Relaxed structures from a DFT study of P on Si's site next to a vacancy of N in Si3N4 (P63/m)

They can include metastable forms and reference structures, such as a clean host or a free molecule. Learned potentials proposed many of the starting structures, and made any amorphous part.

A periodic cell (N95PSi71, charge -1, net moment 1 μB), relaxed in HSE06:
167
Lattice="0 -13.173 0 11.4082 -6.5865 0 -3.8027 6.5865 11.6245" pbc="T T T"
N 8.625 -15.327 0.723
Si 5.366 -14.696 0.729
Si 10.033 -14.304 0.733
N 5.226 -12.967 0.73
N 9.01 -11.179 0.719
Si -0.204 -10.491 0.734
Si 7.413 -10.496 0.723
N -0.001 -8.772 0.73
N 4.833 -8.761 0.724
N 7.631 -8.78 0.714
Si 1.593 -8.099 0.727
Si 9.243 -8.119 0.72
Si 6.245 -7.744 0.723
N 1.404 -6.376 0.72
N 9.028 -6.384 0.714
N 5.193 -4.628 0.723
Si 3.61 -3.92 0.728
N 3.796 -2.216 0.744
N 1.379 -11.19 0.75
Si 2.258 -1.323 0.842
Si 0.366 -2.553 2.051
N 10.393 -17.577 2.185
Si 7.816 -15.839 2.172
N 6.229 -15.143 2.175
N 2.438 -13.35 2.219
N 10.02 -13.343 2.182
Si 5.188 -12.013 2.177
Si 2.23 -11.654 2.196
Si 9.881 -11.594 2.173
N 3.818 -10.957 2.185
N 6.604 -10.997 2.176
Si 4.024 -9.247 2.181
N 2.436 -8.541 2.18
N 10.081 -8.518 2.171
N 6.213 -6.793 2.178
Si 1.39 -5.417 2.175
Si 8.996 -5.434 2.173
Si 6.025 -5.066 2.178
N 2.815 -4.434 2.178
N 7.616 -4.387 2.171
N 0.063 -4.335 2.151
N 8.626 -15.332 3.621
Si 5.389 -14.689 3.623
Si 10.031 -14.306 3.633
N 5.226 -12.96 3.631
N 1.384 -11.18 3.646
N 9.009 -11.186 3.63
Si -0.205 -10.49 3.637
Si 7.417 -10.495 3.627
N -0.001 -8.771 3.634
N 7.625 -8.779 3.625
N 4.83 -8.747 3.637
Si 1.592 -8.098 3.632
Si 9.229 -8.104 3.617
Si 6.245 -7.74 3.632
N 1.407 -6.376 3.631
N 9.018 -6.375 3.631
N 5.184 -4.616 3.629
Si 3.595 -3.903 3.631
N 3.804 -2.19 3.646
Si 2.41 -1.145 3.65
N 1.019 -2.154 3.686
Si 5.191 -12.011 5.079
Si 2.216 -11.646 5.094
N 3.81 -10.968 5.088
N 6.601 -10.995 5.081
Si 4.014 -9.252 5.085
N 2.427 -8.55 5.088
N -1.414 -6.789 5.101
N 6.206 -6.791 5.087
Si 1.379 -5.429 5.084
Si 8.987 -5.429 5.081
Si -1.585 -5.062 5.093
Si 6.015 -5.064 5.081
N 0.002 -4.391 5.098
N 2.788 -4.418 5.082
N 7.606 -4.386 5.073
Si 0.211 -2.67 5.086
Si 7.814 -2.668 5.069
N -1.38 -1.974 5.091
N 6.226 -1.969 5.074
N 2.403 -0.192 5.111
N -1.018 2.179 5.088
N 8.613 -15.353 6.522
N 5.214 -12.962 6.532
N 1.376 -11.193 6.546
Si -0.214 -10.496 6.544
Si 7.401 -10.501 6.541
N -0.008 -8.78 6.545
N 4.815 -8.754 6.543
N 7.603 -8.784 6.542
Si 1.584 -8.107 6.541
Si 9.197 -8.109 6.536
Si 6.225 -7.743 6.539
N 1.405 -6.382 6.54
N 9.015 -6.383 6.534
N 5.168 -4.623 6.531
Si 3.583 -3.912 6.535
N 3.789 -2.196 6.535
Si 5.378 -1.518 6.518
Si 2.406 -1.155 6.546
N 8.981 -11.211 6.552
Si -1.396 -7.743 6.56
N 1.009 -2.18 6.559
Si 5.185 -12.016 7.988
N 3.802 -10.975 7.992
N 6.588 -10.995 7.994
Si 4.005 -9.256 7.996
N 2.414 -8.56 7.998
N -1.439 -6.816 8.031
N 6.191 -6.797 7.992
Si 1.372 -5.438 7.996
Si -1.601 -5.089 8.015
Si 6.004 -5.074 7.982
N -0.01 -4.403 8.003
N 2.776 -4.416 7.99
N 7.591 -4.408 7.957
Si 0.203 -2.686 8
Si 7.782 -2.691 7.962
N -1.381 -1.976 7.994
N 6.202 -1.984 7.96
N 2.385 -0.205 8.001
Si -2.429 1.151 7.987
Si 2.209 1.522 7.996
N -1.022 2.169 7.994
N 4.815 -8.752 9.447
N 7.604 -8.784 9.449
Si 6.225 -7.739 9.448
N 5.167 -4.618 9.433
Si 3.584 -3.912 9.441
N 3.797 -2.197 9.438
Si -2.211 -1.524 9.447
Si 5.395 -1.527 9.419
Si 2.415 -1.16 9.447
N -2.395 0.2 9.439
N 5.217 0.204 9.437
N 1.375 1.975 9.447
N -2.864 4.379 9.409
Si 7.4 -10.502 9.452
N -0.032 -8.785 9.459
Si 1.563 -8.114 9.452
Si -1.457 -7.779 9.509
N 1.402 -6.386 9.45
N -2.43 -4.629 9.467
N 1.014 -2.189 9.454
Si -0.218 2.673 9.451
N 7.614 -4.374 10.813
Si 5.19 -12.018 10.894
N 3.81 -10.972 10.893
N 6.59 -10.993 10.904
Si 4.006 -9.251 10.9
N 2.414 -8.561 10.899
N 6.206 -6.776 10.895
Si 1.38 -5.438 10.905
Si -1.609 -5.12 10.932
Si 6.022 -5.047 10.881
N -0.013 -4.414 10.91
N 2.787 -4.413 10.899
Si 0.205 -2.694 10.906
N -1.373 -1.97 10.901
N 6.257 -1.991 10.855
N 2.402 -0.206 10.895
Si -2.419 1.157 10.888
Si 2.219 1.52 10.895
N -1.005 2.149 10.903
N -1.521 -6.849 10.976
P -3.541 3.921 10.993

A periodic cell (N95PSi71, charge -1, net moment 1 μB), relaxed in HSE06:
167
Lattice="0 -13.173 0 11.4082 -6.5865 0 -3.8027 6.5865 11.6245" pbc="T T T"
N 8.583 -15.302 0.714
Si 5.188 -14.703 0.721
Si 10.018 -14.313 0.718
N 5.177 -12.975 0.726
N 1.378 -11.213 0.726
N 9.016 -11.171 0.722
Si -0.2 -10.509 0.724
Si 7.415 -10.494 0.726
N -0.015 -8.783 0.724
N 4.844 -8.754 0.738
N 7.661 -8.776 0.729
Si 1.583 -8.117 0.73
Si 9.279 -8.106 0.723
Si 6.263 -7.742 0.734
N 1.394 -6.392 0.727
N 9.02 -6.377 0.722
N 5.155 -4.603 0.728
Si 3.542 -3.959 0.726
N 3.531 -2.23 0.721
P 1.862 -1.516 0.716
Si 7.752 -15.821 2.143
N 6.125 -15.176 2.14
N 10.386 -17.579 2.177
N 2.396 -13.376 2.243
N 10.01 -13.351 2.163
Si 5.167 -12.02 2.174
Si 2.214 -11.699 2.183
Si 9.854 -11.614 2.175
N 3.802 -10.966 2.185
N 6.595 -11.004 2.17
Si 4.019 -9.259 2.185
N 2.43 -8.548 2.183
N 10.153 -8.523 2.169
N 6.213 -6.785 2.182
Si 1.376 -5.456 2.19
Si 8.982 -5.421 2.171
Si 6.004 -5.06 2.179
N 2.791 -4.47 2.198
N 0.044 -4.364 2.193
N 7.593 -4.376 2.162
Si 0.393 -2.637 2.25
N 8.579 -15.313 3.583
Si 5.366 -14.696 3.624
Si 10.01 -14.316 3.605
N 5.226 -12.967 3.632
N 1.382 -11.172 3.642
N 9 -11.184 3.624
Si -0.207 -10.499 3.628
Si 7.407 -10.495 3.62
N -0.021 -8.779 3.623
N 4.837 -8.753 3.637
N 7.642 -8.777 3.611
Si 1.58 -8.118 3.636
Si 9.251 -8.106 3.614
Si 6.25 -7.74 3.632
N 1.392 -6.394 3.647
N 9.02 -6.38 3.622
N 5.171 -4.626 3.635
Si 3.584 -3.915 3.642
N 3.792 -2.206 3.653
Si 2.429 -1.128 3.654
N 1.056 -2.181 3.77
Si 7.801 -2.669 5.039
Si 5.189 -12.014 5.079
Si 2.217 -11.647 5.087
N 3.812 -10.969 5.089
N 6.596 -10.991 5.076
Si 4.018 -9.256 5.086
N 2.428 -8.557 5.087
N -1.42 -6.788 5.058
N 6.208 -6.794 5.088
Si 1.379 -5.439 5.096
Si 8.986 -5.433 5.075
Si -1.59 -5.063 5.083
Si 6.014 -5.068 5.081
N 0.001 -4.397 5.115
N 2.786 -4.427 5.097
N 7.604 -4.39 5.059
N -1.369 -1.97 5.098
N 6.214 -1.976 5.071
N 2.412 -0.192 5.128
N -1.02 2.174 5.08
Si 0.214 -2.681 5.152
N 8.621 -15.349 6.472
N 5.221 -12.963 6.534
N 1.379 -11.197 6.545
N 8.982 -11.194 6.533
Si -0.21 -10.501 6.533
Si 7.397 -10.496 6.535
N -0.005 -8.784 6.521
N 4.817 -8.754 6.545
N 7.603 -8.78 6.54
Si 1.586 -8.11 6.54
Si 9.196 -8.108 6.541
Si -1.386 -7.738 6.508
Si 6.224 -7.74 6.543
N 1.415 -6.384 6.549
N 9.011 -6.384 6.529
N 5.177 -4.618 6.535
Si 3.591 -3.913 6.545
Si 5.388 -1.518 6.53
N 1.02 -2.171 6.593
N 3.799 -2.197 6.551
Si 2.422 -1.149 6.561
N -1.396 -6.78 7.942
Si 7.817 -2.682 7.917
Si 5.186 -12.017 7.99
N 3.806 -10.973 7.997
N 6.584 -10.99 7.987
Si 4.004 -9.255 7.997
N 2.417 -8.562 7.994
N 6.185 -6.791 7.994
Si 1.384 -5.43 8.001
Si -1.589 -5.062 7.991
Si 6.015 -5.065 7.986
N 0.006 -4.385 8.007
N 2.794 -4.411 8.004
N 7.605 -4.399 7.957
Si 0.213 -2.671 8.03
N -1.378 -1.971 8
N 6.235 -1.97 7.972
N 2.412 -0.203 8.014
Si -2.424 1.148 7.982
Si 2.214 1.521 7.997
N -1.015 2.156 7.981
N -2.747 4.402 9.298
Si 7.398 -10.499 9.443
N -0.01 -8.793 9.416
N 7.585 -8.778 9.447
Si 1.566 -8.112 9.444
Si -1.374 -7.719 9.415
N 1.421 -6.383 9.447
N -2.424 -4.591 9.435
N 5.197 -4.6 9.444
Si -2.224 -1.531 9.449
N -2.413 0.193 9.431
N 5.221 0.209 9.445
N 1.371 1.964 9.445
Si -0.216 2.67 9.434
N 4.777 -8.726 9.462
Si 6.207 -7.731 9.453
Si 3.604 -3.909 9.456
N 1.035 -2.167 9.471
N 3.839 -2.191 9.473
Si 5.448 -1.518 9.456
Si 2.448 -1.152 9.465
N -1.413 -6.796 10.832
Si -3.41 3.949 10.819
Si 5.18 -12.007 10.897
N 3.792 -10.962 10.901
N 6.583 -10.991 10.894
Si 3.951 -9.234 10.908
N 2.324 -8.59 10.927
N 6.207 -6.766 10.895
Si 1.365 -5.435 10.904
Si -1.591 -5.115 10.896
Si 6.052 -5.028 10.894
N -0.002 -4.383 10.902
N 2.792 -4.419 10.906
N 7.65 -4.363 10.881
Si 0.215 -2.675 10.916
N -1.374 -1.962 10.903
N 6.351 -1.936 10.901
N 2.412 -0.197 10.913
Si -2.427 1.131 10.888
Si 2.203 1.527 10.901
N -1.011 2.116 10.878

A periodic cell (N95PSi71, charge -2), relaxed in HSE06:
167
Lattice="0 -13.173 0 11.4082 -6.5865 0 -3.8027 6.5865 11.6245" pbc="T T T"
N 8.628 -15.355 0.72
Si 5.391 -14.697 0.724
Si 10.027 -14.331 0.727
N 5.214 -12.971 0.728
N 1.373 -11.199 0.719
N 8.975 -11.206 0.722
Si -0.205 -10.497 0.727
Si 7.386 -10.501 0.73
N 0.003 -8.777 0.728
N 4.816 -8.786 0.75
Si 1.596 -8.104 0.729
Si 9.184 -8.111 0.722
N 1.412 -6.377 0.724
N 9.022 -6.383 0.726
N 5.178 -4.612 0.732
Si 3.594 -3.907 0.723
N 1.014 -2.191 0.709
N 3.803 -2.197 0.7
Si 2.413 -1.157 0.735
N 7.594 -8.788 0.75
Si 6.207 -7.75 0.769
N 10.377 -17.567 2.173
Si 7.818 -15.853 2.174
N 6.245 -15.139 2.17
N 2.364 -13.397 2.152
N 9.985 -13.376 2.176
Si 5.17 -12.024 2.186
Si 2.191 -11.69 2.192
Si 9.816 -11.65 2.175
N 3.791 -10.992 2.178
N 6.583 -11.004 2.183
Si 4.002 -9.283 2.195
N 10.013 -8.567 2.169
N 2.431 -8.545 2.182
N 6.181 -6.795 2.215
Si 1.385 -5.423 2.179
Si 8.989 -5.43 2.177
Si 6.003 -5.067 2.185
N -0.004 -4.394 2.164
N 2.785 -4.403 2.178
N 7.601 -4.397 2.181
Si 0.203 -2.668 2.166
N 8.621 -15.348 3.629
Si 5.394 -14.694 3.624
Si 10.019 -14.32 3.632
N 5.244 -12.966 3.638
N 8.98 -11.203 3.629
N 1.374 -11.136 3.606
Si -0.197 -10.484 3.625
Si 7.392 -10.499 3.634
N -0.012 -8.76 3.631
N 4.815 -8.779 3.645
N 7.6 -8.782 3.642
Si 1.589 -8.11 3.636
Si 9.196 -8.11 3.631
N 1.41 -6.378 3.629
N 9.019 -6.382 3.629
N 5.171 -4.606 3.638
Si 3.589 -3.858 3.628
N 0.978 -2.165 3.6
N 3.818 -2.161 3.581
Si 6.211 -7.751 3.653
Si 2.383 -1.063 3.798
Si 2.252 -11.888 5.009
Si 5.193 -12.016 5.09
N 3.811 -11.005 5.085
N 6.601 -10.996 5.09
Si 3.997 -9.3 5.094
N 2.434 -8.543 5.086
N -1.418 -6.789 5.087
N 6.195 -6.792 5.096
Si 1.384 -5.424 5.08
Si 8.997 -5.426 5.081
Si -1.589 -5.061 5.085
Si 6.011 -5.064 5.084
N 0 -4.392 5.078
N 2.783 -4.398 5.08
N 7.607 -4.393 5.084
Si 0.225 -2.667 5.064
Si 7.815 -2.674 5.084
N -1.381 -1.977 5.085
N 6.236 -1.97 5.085
N -1.017 2.184 5.075
P 2.463 -1.18 6.094
N 8.625 -15.346 6.537
N 5.246 -12.97 6.537
N 1.387 -11.287 6.503
N 8.987 -11.193 6.539
Si -0.157 -10.537 6.523
Si 7.395 -10.498 6.546
N 0.01 -8.796 6.533
N 4.819 -8.759 6.536
N 7.61 -8.779 6.549
Si 1.595 -8.106 6.535
Si 9.207 -8.107 6.54
Si -1.369 -7.752 6.536
Si 6.222 -7.746 6.543
N 1.407 -6.375 6.535
N 9.023 -6.379 6.534
N 5.178 -4.63 6.542
Si 3.594 -3.911 6.537
N 1.041 -2.152 6.515
N 3.812 -2.209 6.541
Si 5.389 -1.519 6.541
Si 5.152 -12.024 7.992
N 3.803 -10.959 7.986
N 6.581 -10.999 7.992
Si 4.012 -9.265 7.988
N 2.435 -8.538 7.989
N -1.403 -6.783 7.981
N 6.201 -6.796 7.996
Si 1.382 -5.423 7.99
Si -1.574 -5.05 7.988
Si 6.017 -5.072 7.992
N 0.015 -4.366 7.984
N 2.792 -4.416 7.993
N 7.611 -4.396 7.988
Si 7.814 -2.677 7.986
Si 0.26 -2.632 7.994
N -1.355 -1.959 7.992
N 6.227 -1.984 7.992
Si -2.405 1.16 7.987
Si 2.215 1.457 7.996
N -1.007 2.179 7.984
N 2.461 -0.149 8.209
Si 7.395 -10.503 9.44
N -0.008 -8.768 9.433
N 4.824 -8.758 9.445
N 7.614 -8.784 9.445
Si 1.588 -8.109 9.44
Si -1.386 -7.734 9.437
Si 6.23 -7.747 9.447
N 1.404 -6.379 9.442
N -2.423 -4.614 9.44
N 5.176 -4.63 9.443
Si -2.199 -1.521 9.444
Si 5.386 -1.523 9.445
N -2.39 0.206 9.442
Si -0.2 2.685 9.44
N -2.788 4.412 9.435
Si 3.592 -3.906 9.45
N 1.036 -2.196 9.477
N 3.813 -2.209 9.495
Si 2.433 -1.134 9.488
N 5.252 0.204 9.452
N 1.384 2.032 9.458
Si 5.187 -12.02 10.895
N 3.804 -10.985 10.899
N 6.588 -10.99 10.897
Si 4.011 -9.27 10.892
N 2.434 -8.546 10.894
N -1.422 -6.798 10.887
N 6.199 -6.795 10.899
Si 1.376 -5.438 10.9
Si -1.597 -5.075 10.902
Si 6.012 -5.069 10.895
N -0.006 -4.402 10.903
N 2.784 -4.425 10.901
N 7.603 -4.396 10.886
Si 0.216 -2.686 10.908
Si 7.813 -2.677 10.89
N -1.37 -1.968 10.902
N 6.227 -1.977 10.899
Si -2.418 1.158 10.894
Si 2.205 1.503 10.889
N -1.021 2.18 10.893
N 2.379 -0.215 10.982

A periodic cell (N95PSi71, charge -3, net moment 1 μB), relaxed in HSE06:
167
Lattice="0 -13.173 0 11.4082 -6.5865 0 -3.8027 6.5865 11.6245" pbc="T T T"
N 8.627 -15.354 0.714
Si 5.301 -14.709 0.72
Si 10.025 -14.331 0.716
N 5.25 -12.961 0.725
N 1.407 -11.194 0.727
N 8.984 -11.199 0.721
Si -0.171 -10.521 0.726
Si 7.386 -10.507 0.725
N -0.002 -8.786 0.723
N 7.62 -8.79 0.73
N 4.825 -8.702 0.736
Si 1.584 -8.098 0.73
Si 9.231 -8.133 0.725
Si 6.257 -7.735 0.735
N 1.382 -6.377 0.726
N 9.032 -6.396 0.724
N 5.176 -4.718 0.728
Si 3.611 -3.89 0.724
N 3.846 -2.283 0.719
P 1.259 -1.47 0.726
N 10.402 -17.588 2.18
Si 7.798 -15.842 2.159
N 6.237 -15.131 2.172
N 9.988 -13.37 2.16
Si 5.144 -12.029 2.171
Si 2.245 -11.674 2.205
Si 9.827 -11.636 2.175
N 6.579 -10.994 2.18
N 3.823 -10.919 2.177
Si 4.02 -9.231 2.179
N 10.008 -8.603 2.208
N 2.433 -8.522 2.181
N 6.244 -6.801 2.199
Si 1.383 -5.428 2.183
Si 9.001 -5.437 2.174
Si 6.021 -5.08 2.173
N 0.009 -4.389 2.207
N 2.794 -4.447 2.183
N 7.615 -4.396 2.171
Si 0.257 -2.646 2.231
N 2.56 -13.258 2.394
N 8.624 -15.355 3.609
Si 5.387 -14.692 3.612
Si 10.015 -14.32 3.606
N 5.266 -12.961 3.642
N 8.977 -11.205 3.63
Si -0.202 -10.486 3.634
Si 7.388 -10.506 3.626
N -0.014 -8.766 3.618
N 4.819 -8.734 3.642
Si 1.584 -8.106 3.633
Si 9.197 -8.12 3.644
Si 6.236 -7.743 3.645
N 1.395 -6.383 3.64
N 9.023 -6.388 3.634
N 5.178 -4.632 3.626
Si 3.59 -3.901 3.619
Si 2.444 -1.119 3.64
N 1.387 -11.118 3.659
N 7.603 -8.789 3.661
N 1.033 -2.178 3.724
N 3.813 -2.205 3.686
Si 5.189 -12.02 5.079
Si 2.21 -11.668 5.077
N 3.808 -10.979 5.088
N 6.587 -10.987 5.091
Si 4.01 -9.265 5.081
N 2.432 -8.546 5.085
N -1.423 -6.79 5.053
N 6.204 -6.79 5.096
Si 1.379 -5.432 5.088
Si 8.989 -5.433 5.081
Si -1.595 -5.065 5.085
Si 6.011 -5.065 5.076
N -0.004 -4.395 5.111
N 2.788 -4.424 5.084
N 7.604 -4.397 5.067
Si 0.217 -2.674 5.128
Si 7.809 -2.679 5.053
N -1.38 -1.976 5.108
N 6.229 -1.976 5.075
N -1.019 2.173 5.085
N 2.385 -0.209 5.157
N 8.624 -15.364 6.489
N 5.225 -12.968 6.537
N 1.382 -11.197 6.547
N 8.981 -11.196 6.535
Si -0.204 -10.501 6.539
Si 7.4 -10.497 6.541
N -0.002 -8.785 6.502
N 4.821 -8.762 6.535
Si 1.588 -8.109 6.538
Si -1.388 -7.745 6.5
Si 6.222 -7.741 6.543
N 1.412 -6.383 6.538
N 9.012 -6.381 6.536
N 5.174 -4.616 6.53
Si 3.586 -3.909 6.532
Si 5.389 -1.524 6.522
N 7.603 -8.778 6.555
Si 9.196 -8.106 6.551
N 1.015 -2.185 6.588
N 3.798 -2.197 6.554
Si 2.414 -1.156 6.568
N -1.42 -6.799 7.913
Si 7.822 -2.671 7.949
Si 5.188 -12.02 7.99
N 3.807 -10.98 7.99
N 6.582 -10.989 7.99
Si 4.01 -9.263 7.988
N 2.432 -8.558 7.983
N 6.182 -6.787 7.989
Si 1.382 -5.437 7.997
Si -1.596 -5.086 8.005
Si 6.012 -5.06 7.984
N 0 -4.398 8.007
N 2.783 -4.409 7.984
N 7.602 -4.393 7.961
Si 0.204 -2.684 8.025
N -1.376 -1.961 8.004
N 6.225 -1.98 7.968
N 2.404 -0.203 8.016
Si -2.421 1.159 7.99
Si 2.211 1.52 7.999
N -1.01 2.16 7.988
Si 7.402 -10.484 9.443
N 0.014 -8.792 9.377
N 4.821 -8.764 9.437
N 7.59 -8.763 9.45
Si -1.357 -7.708 9.431
Si 6.212 -7.731 9.446
N 1.463 -6.377 9.433
N 5.174 -4.62 9.436
N -2.421 -4.534 9.421
Si 3.582 -3.921 9.448
N 3.799 -2.205 9.43
Si 5.393 -1.534 9.431
N -2.41 0.205 9.436
N 5.223 0.199 9.438
N -2.768 4.407 9.352
Si 1.588 -8.107 9.45
N 1.015 -2.15 9.46
Si -2.22 -1.518 9.453
Si 2.432 -1.157 9.455
N 1.38 1.959 9.453
Si -0.208 2.684 9.454
N -1.241 -6.672 10.676
Si -3.546 3.941 10.845
Si 5.198 -12.024 10.898
N 3.814 -10.982 10.893
N 6.598 -10.999 10.896
Si 3.997 -9.255 10.893
N 2.436 -8.544 10.89
N 6.184 -6.783 10.894
Si 1.34 -5.444 10.904
Si -1.558 -5.09 10.875
Si 6.025 -5.048 10.892
N 2.775 -4.41 10.895
N 7.614 -4.389 10.866
N 0.019 -4.334 10.911
Si 0.217 -2.646 10.918
N 6.205 -2.017 10.867
N -1.372 -1.936 10.904
N 2.442 -0.214 10.899
Si -2.419 1.16 10.894
Si 2.219 1.507 10.905
N -1.007 2.139 10.89
